First-principles data

crystal  space group  theory  mean atomic volume [A^3/atom]
Al5InAs4Sb2  C222  DFT-PBEsol  25.8
SrIrO3  Cmcm  DFT-PBE  12.6